Simulation summary

| Formula | Symmetry | System | measured | Theory | Remark | Result |
|---|---|---|---|---|---|---|
| CuAu-I-type platinum manganese | - | - | ordered moment = 4.3 μB (for Mn, atomically ordered) | SCAN | - | average DOS within approximately ±0.4 eV of the Fermi level 0.343 states/eV per atom; maximum spin magnetic moment on a single atom 4.022 Bohr magnetons |
| CaSr7As4 | R3m, #160 | - | - | WC | - | average DOS within approximately ±0.4 eV of the Fermi level 0.490 states/eV per atom |
| PdAuSb | P213, #198 | - | - | BLYP | doubtful | average DOS within approximately ±0.4 eV of the Fermi level 0.423 states/eV per atom |
| PbSn2Ta3Se6 | P-62m, #189 | - | - | DFT-r2SCAN | - | average DOS within approximately ±0.4 eV of the Fermi level 0.407 states/eV per atom; highest zone-center phonon frequency of the computed cell 276.6 cm-1; mixing enthalpy with respect to P-6m2 TaSnSe2 and P-6m2 TaPbSe2 2.017 meV per atom |
| CdZnLa | P63/mmc, #194 | - | - | HISS | - | average DOS within approximately ±0.4 eV of the Fermi level 0.702 states/eV per atom; highest zone-center phonon frequency of the computed cell 155.0 cm-1 |
| YMn2Ge2 | I4/mmm | - | ordered moment = 2.95 μB (for Mn) | DFT-r2SCAN | - | average DOS within approximately ±0.4 eV of the Fermi level 0.490 states/eV per atom; spin polarization around the Fermi energy -40.40 %; maximum spin magnetic moment on a single atom 3.809 Bohr magnetons |
| Ge4AsP3 | I4mm, #107 | - | - | DFT-r2SCAN | - | average DOS within approximately ±0.4 eV of the Fermi level 0.209 states/eV per atom; highest zone-center phonon frequency of the computed cell 334.2 cm-1; mixing enthalpy with respect to I4mm GeP and I4mm GeAs 10.7 meV per atom |
| Si3C | P3m1 | at 6 GPa | - | DFT-PBEsol | doubtful: the cell's symmetry or starting geometry may have kept it from a lower structure | average DOS within approximately ±0.4 eV of the Fermi level 0.292 states/eV per atom |
| Pd3Nb3Ti3ZrHf2 | Cmm2, #35 | - | - | DFT-HSE06 | - | average DOS within approximately ±0.4 eV of the Fermi level 0.722 states/eV per atom; mixing enthalpy with respect to P4mm HfTiNbPd and P4mm ZrTiNbPd -0.002 meV per atom |
| Pt2RuSc3 | C2/m, #12 | - | - | DFT-PBEsol | doubtful: the cells may differ in a second way, such as a distortion that only some of them made, so their differences needn't come from the stated change | average DOS within approximately ±0.4 eV of the Fermi level 0.531 states/eV per atom |
| ZrNi6Si4 | P-6m2 | - | - | BEEF-vdW | doubtful: the average over energy may be far from the value at the Fermi level itself, and can even change the other way | average DOS within approximately ±0.4 eV of the Fermi level 0.522 states/eV per atom |
| 9R-BaRuO3 | R-3m | +1.6% uniaxial strain along [0001], other dimensions held | - | DFT-r2SCAN | - | average DOS within approximately ±0.4 eV of the Fermi level 0.588 states/eV per atom; energy difference ΔE with respect to the unstrained lattice 2.814 meV per atom; uniaxial normal stress (compression negative) 4.019 GPa |
| Pt2Zr2Se7Te | P3m1, #156 | uniaxial [1-100] strain of +0.5% | - | r2SCAN+D3(BJ) | - | average DOS within approximately ±0.4 eV of the Fermi level 0.189 states/eV per atom; energy difference ΔE with respect to the unstrained lattice 0.218 meV per atom; uniaxial normal stress (compression negative) 0.560 GPa |
| CaLa2Ni2 | P2/m | - | - | DFT-HSE06 | - | average DOS within approximately ±0.4 eV of the Fermi level 0.698 states/eV per atom |
| Al2GaInB2Sb6 | Cm, #8 | - | - | BLYP | - | average DOS within approximately ±0.4 eV of the Fermi level 0.075 states/eV per atom |
| Mg5CdPt4Au2 | I4/mmm | - | - | DFT (LDA) | - | average DOS within approximately ±0.4 eV of the Fermi level 0.244 states/eV per atom |
| Al2ZrSr2BaO9 | P-3m1, #164 | (0001) plane strained biaxially by +1%, remaining dimensions unchanged | - | DFT-PBEsol | - | average DOS within approximately ±0.4 eV of the Fermi level 0.636 states/eV per atom; energy difference ΔE with respect to the unstrained lattice 2.732 meV per atom; average in-plane stress (σxx + σyy)/2 (tensile > 0) 3.505 GPa |
| Cu2Ge4Sb5As | Cm, #8 | - | - | optB88-vdW | - | average DOS within approximately ±0.4 eV of the Fermi level 0.184 states/eV per atom |
| Rh2Ir2RuCuW2 | C222, #21 | - | - | MS2 | - | average DOS within approximately ±0.4 eV of the Fermi level 0.613 states/eV per atom |
| Ir7NiTa4 | C2/m, #12 | -1% biaxial strain parallel to (001) | - | DFT-r2SCAN | - | average DOS within approximately ±0.4 eV of the Fermi level 0.534 states/eV per atom; energy difference ΔE with respect to the unstrained lattice 4.834 meV per atom; average in-plane stress (σxx + σyy)/2 (tensile > 0) -5.397 GPa |
| HfCoNiGa | Imm2 | - | - | DFT-HSE06 | doubtful: the cells may be in different spin or electronic states, so their differences needn't come from the stated change | average DOS within approximately ±0.4 eV of the Fermi level 0.608 states/eV per atom |
| Zn10PtPd | C2/m, #12 | - | - | DFT-HSE06 | - | average DOS within approximately ±0.4 eV of the Fermi level 0.210 states/eV per atom; highest zone-center phonon frequency of the computed cell 207.5 cm-1 |
| Pd3Ag | C2/m | - | - | r2SCAN+D3(BJ) | - | average DOS within approximately ±0.4 eV of the Fermi level 1.216 states/eV per atom |
| Zn3Pt3ZrHf2 | Amm2, #38 | - | - | rSCAN | - | average DOS within approximately ±0.4 eV of the Fermi level 0.573 states/eV per atom |
| MoHfN2 | P-6, #174 | - | - | DFT-PBEsol | - | average DOS within approximately ±0.4 eV of the Fermi level 0.197 states/eV per atom; Hill shear modulus 159.7 GPa; Young's modulus (Voigt–Reuss–Hill average) 404.6 GPa; elastic stiffness c11 479.7 GPa; elastic stiffness c12 211.6 GPa; elastic stiffness c13 153.8 GPa |
| PbMoO2 | C2/m, #12 | - | - | DFT (LDA) | doubtful: the run may have ended in a false, metastable or unconverged electronic or spin state | average DOS within approximately ±0.4 eV of the Fermi level 0.975 states/eV per atom; maximum spin magnetic moment on a single atom 0.000 Bohr magnetons |
| RuMgO4 | Pnc2, #30 | +1.6% biaxial strain parallel to (001) | - | SCAN | - | average DOS within approximately ±0.4 eV of the Fermi level 0.621 states/eV per atom |
| indium antimonide-IV | Cmcm, #63 | uniaxial [001] strain of -1.2% | - | r2SCAN-L | doubtful: it relaxed to a cell whose proportions differ from the given one's by over 8% | average DOS within approximately ±0.4 eV of the Fermi level 0.400 states/eV per atom; energy difference ΔE with respect to the unstrained lattice -0.076 meV per atom; uniaxial normal stress (compression negative) -0.505 GPa |
| Zn3Pt6Mo2Cr | Cmmm, #65 | - | - | DFT-HSE06 | not the ground state | average DOS within approximately ±0.4 eV of the Fermi level 0.299 states/eV per atom; spin polarization around the Fermi energy 19.41 %; maximum spin magnetic moment on a single atom 3.441 Bohr magnetons |
| Pb16Sr5Ba3 | Pm, #6 | - | - | DFT-r2SCAN | - | average DOS within approximately ±0.4 eV of the Fermi level 0.408 states/eV per atom |
| Y2Ni4Si2AsP | Amm2 | - | - | rMS-RPBEl | - | average DOS within approximately ±0.4 eV of the Fermi level 0.480 states/eV per atom; mixing enthalpy with respect to I4mm YNi2SiP and I4mm YNi2SiAs -0.325 meV per atom |
| CoRh5 | P4/mmm, #123 | - | - | DFT-PBEsol | - | average DOS within approximately ±0.4 eV of the Fermi level 1.378 states/eV per atom; Hill shear modulus 161.1 GPa; Young's modulus (Voigt–Reuss–Hill average) 405.0 GPa; elastic stiffness c11 516.0 GPa; elastic stiffness c12 118.7 GPa; elastic stiffness c13 203.6 GPa |